Calculated properties

[r²SCAN-D4//ωB97X-D3(BJ)] gas-phase dissociative ionization e⁻ + Mg(EtCp)F → Mg(EtCp) + F⁺ + 2 e⁻ (remark: not checked against measurements): thermodynamic energy threshold E_thr at 0 K = 23.51 eV
[r²SCAN+rVV10//rev-vdW-DF2] the reaction N2O* → NO* + N* on Ir(111) precovered with 2.5 Me-amd per nm², 1.61 nm² cell, Me-amd: N,N'-dimethylacetamidinate (remark: the same calculation in rev-vdW-DF2 missed its lab check on clean surfaces' barriers; the barrier may be too high, as the path starts above the reactants' lowest state; the clean surface's cell may differ in width): transition-state destabilisation relative to the clean surface, both energies referenced to the gas (positive = less stable) = -0.21 eV
[RPBE//rev-vdW-DF2] the reaction Zr(MeCp)2(CH3)* → Zr(MeCp)(CH3)* + (MeCp)* on Si-terminated ZrSi2(021) (axes c < a < b) (remark: DFT didn't follow the whole path; further bonds break past the saddle): forward barrier Ea,fwd, referenced to the adsorbed reactant = 0.79 eV
[harmonic transition-state theory on RPBE//rev-vdW-DF2] bond-breaking step Mo(CH2CHCHCH2)3* → Mo(CH2CHCHCH2)2(CH2CHCCH2)* + hydrogen adatom on molybdenum (110) with a preadsorbed NH density of 9.1 nm⁻², simulation cell of 1.75 nm² in the surface plane (remark: the layer has a lower arrangement that the search missed; any barrier to entering the layer is left out; may be too fast, as any rise to the separated fragments isn't counted): log10 of the unblocked reaction probability per gas-surface encounter at 300 °C (no blocking by the layer) = -15.5